Formula	Symmetry	Case	Functional	Remark	Substitution energy [eV]
ScAg$_{2}$In$_{4}$	#123	Zn$_\text{In}$, 1 of 16 replaced	PET-MAD-S 1.6 (machine-learned potential)	-	0.20
HfZr$_{7}$N$_{8}$	#12	F$_\text{N}$ (site 4 of 4), 1 of 24 replaced	DFT-PBEsol	-	0.51
Cd$_{2}$Zn$_{3}$Te$_{5}$	#8	Al$_\text{Cd}$ (site 2 of 2), 1 of 6 replaced	r2SCAN+D3(BJ)	-	1.45
VPt4SSe9	P3m1	As substituting for Se (site 8 of 9), 1 in 27	rVV10	doubtful: the cells may differ in a second way, such as a distortion that only some of them made, so their differences needn't come from the stated change	0.40